r2SCAN meta-GGA predicts that Rb3KOs2O8 (space group P-3m1, #164) has a nearest neighbours (Os–O) of 1.77 Å, a nearest neighbours (K–O) of 2.61 Å and a nearest neighbours (Rb–O) of 2.69 Å.

r2SCAN meta-GGA gives Li5Ba2As3 (space group Cmc2_1, #36) a nearest neighbours (Li–As) of 2.50 Å, a nearest neighbours (Li–Li) of 2.63 Å, a nearest neighbours (Li–Ba) of 3.10 Å and a nearest neighbours (Ba–As) of 3.25 Å.

r2SCAN meta-GGA gives Sc12RuIn3 (space group P4/mmm, #123) a nearest neighbours (Sc–Ru) of 2.92 Å, a nearest neighbours (Sc–Sc) of 2.92 Å and a nearest neighbours (Sc–In) of 3.18 Å.

r2SCAN meta-GGA predicts that Y5PtAg4 (space group P4/mmm, #123) has a nearest neighbours (Y–Pt) of 3.03 Å and a nearest neighbours (Y–Ag) of 3.12 Å.

r2SCAN meta-GGA gives Sc3RhGa2AlGe2 (space group Amm2, #38) a nearest neighbours (Rh–Al) of 2.53 Å, a nearest neighbours (Ga–Ge) of 2.59 Å and a nearest neighbours (Sc–Rh) of 2.75 Å.

r2SCAN meta-GGA gives V5CrGa2 (space group I4/mmm, #139) a nearest neighbours (V–Cr) of 2.54 Å, a nearest neighbours (V–V) of 2.54 Å and a nearest neighbours (V–Ga) of 2.65 Å.

r2SCAN meta-GGA predicts that Mg3NiAg2 (space group P4/mmm, #123) has a nearest neighbours (Mg–Ni) of 2.66 Å and a nearest neighbours (Mg–Ag) of 2.84 Å.

r2SCAN meta-GGA gives ZrMn2 (space group R-3m, #166) a nearest neighbours (Mn–Mn) of 2.55 Å and a nearest neighbours (Zr–Mn) of 2.98 Å.

r2SCAN+rVV10 gives Cs2Na2ZrTe4 (space group C222, #21) a nearest neighbours (Zr–Te) of 2.76 Å, a nearest neighbours (Na–Te) of 3.03 Å and a nearest neighbours (Cs–Te) of 3.99 Å.

r2SCAN+rVV10 gives Rb3CeTb2S6 (space group C2/m, #12) a nearest neighbours (Tb–S) of 2.78 Å, a nearest neighbours (Ce–S) of 2.86 Å and a nearest neighbours (Rb–S) of 3.28 Å.

r2SCAN meta-GGA gives Zr6PdAu5 (space group C2/m, #12) a nearest neighbours (Zr–Au) of 2.90 Å and a nearest neighbours (Zr–Pd) of 2.94 Å.

r2SCAN meta-GGA gives Ba2LaAg3O6 (space group P4/mmm, #123) a nearest neighbours (Ag–O) of 2.02 Å, a nearest neighbours (La–O) of 2.57 Å and a nearest neighbours (Ba–O) of 2.95 Å.

r2SCAN meta-GGA predicts that VAu6Zn (space group P4/mmm) has a nearest neighbours (Au–Au) of 2.87 Å, a nearest neighbours (Au–Zn) of 2.87 Å and a nearest neighbours (V–Au) of 2.88 Å.

r2SCAN meta-GGA gives Tb2Rh3Sn5 (space group Cmc2_1, #36) a nearest neighbours (Rh–Sn) of 2.61 Å, a nearest neighbours (Tb–Rh) of 2.83 Å and a nearest neighbours (Tb–Sn) of 3.14 Å.

r2SCAN+rVV10 predicts that Cd(SH)I (space group Pmn2_1, #31) has a nearest neighbours (H–S) of 1.35 Å, a nearest neighbours (Cd–S) of 2.66 Å and a nearest neighbours (H–I) of 2.78 Å.

r2SCAN+rVV10 gives Ba4Ga2Te2S5 (space group P4/mbm, #127) a nearest neighbours (Ga–S) of 2.26 Å, a nearest neighbours (Ga–Te) of 2.66 Å and a nearest neighbours (Ba–S) of 3.10 Å.

r2SCAN meta-GGA gives BaSrIrO4 (space group I4mm, #107) a nearest neighbours (Ir–O) of 1.98 Å, a nearest neighbours (Ba–O) of 2.54 Å and a nearest neighbours (Sr–O) of 2.54 Å.

r2SCAN meta-GGA predicts that CrIr4Ga3 (space group P4/mmm, #123) has a nearest neighbours (Ir–Ga) of 2.61 Å and a nearest neighbours (Cr–Ir) of 2.63 Å.

r2SCAN+rVV10 predicts that NaSr2CeS4 (space group P2/m, #10) has a nearest neighbours (Ce–S) of 2.84 Å, a nearest neighbours (Na–S) of 2.90 Å and a nearest neighbours (Sr–S) of 2.95 Å.

r2SCAN+U+rVV10 predicts that Li2Mn3I8 (space group R-3m, #166) has a nearest neighbours (Li–I) of 2.90 Å and a nearest neighbours (Mn–I) of 2.91 Å.

r2SCAN meta-GGA predicts that Cu6Zn8Ga (space group R-3) has a nearest neighbours (Cu–Ga) of 2.44 Å and a nearest neighbours (Cu–Zn) of 2.44 Å.

r2SCAN+rVV10 gives Ba6PS2I3 (space group C2/m) a nearest neighbours (Ba–P) of 3.14 Å, a nearest neighbours (Ba–S) of 3.16 Å and a nearest neighbours (Ba–I) of 3.56 Å.

r2SCAN+U predicts that SrFeO2I (space group C2/m, #12) has a nearest neighbours (Fe–O) of 1.90 Å, a nearest neighbours (Sr–O) of 2.42 Å and a nearest neighbours (Sr–I) of 3.27 Å.

r2SCAN meta-GGA gives PtAg5 (space group P-62m, #189) a nearest neighbours (Ag–Ag) of 2.82 Å and a nearest neighbours (Pt–Ag) of 2.87 Å.

r2SCAN meta-GGA predicts that La2Rh3Ir3B4 (space group P2/m, #10) has a nearest neighbours (Ir–B) of 2.22 Å, a nearest neighbours (Rh–B) of 2.24 Å and a nearest neighbours (La–La) of 3.12 Å.

r2SCAN meta-GGA gives CaPd6Sn6 (space group Immm) a nearest neighbours (Pd–Sn) of 2.74 Å, a nearest neighbours (Sn–Sn) of 2.84 Å and a nearest neighbours (Ca–Sn) of 3.02 Å.

r2SCAN meta-GGA gives Mo2Rh3Pt3 (space group Pm, #6) a nearest neighbours (Mo–Rh) of 2.69 Å, a nearest neighbours (Rh–Pt) of 2.69 Å and a nearest neighbours (Pt–Pt) of 2.71 Å.

r2SCAN+rVV10 gives C14H13ClO4 (space group P-1, #2) a nearest neighbours (C–H) of 1.08 Å, a nearest neighbours (C–O) of 1.21 Å, a nearest neighbours (C–C) of 1.36 Å and a nearest neighbours (C–Cl) of 1.74 Å.

r2SCAN+U gives Mn2CrV3(PO4)6 (space group P1, #1) a nearest neighbours (P–O) of 1.50 Å, a nearest neighbours (V–O) of 1.84 Å, a nearest neighbours (Cr–O) of 1.93 Å and a nearest neighbours (Mn–O) of 2.19 Å.

r2SCAN+rVV10 predicts that vacancy-ordered double perovskite Cs2TeBr6 (space group Fm-3m, #225) has a nearest neighbours (Te–Br) of 2.72 Å and a nearest neighbours (Cs–Br) of 3.84 Å.

r2SCAN meta-GGA predicts that Dy8Rh5C12 (space group C2/m, #12) has a nearest neighbours (C–C) of 1.29 Å, a nearest neighbours (Rh–C) of 1.95 Å and a nearest neighbours (Dy–C) of 2.34 Å.

r2SCAN meta-GGA predicts that Tl5IF8 (space group I-4, #82) has a nearest neighbours (I–F) of 2.04 Å and a nearest neighbours (Tl–F) of 2.47 Å.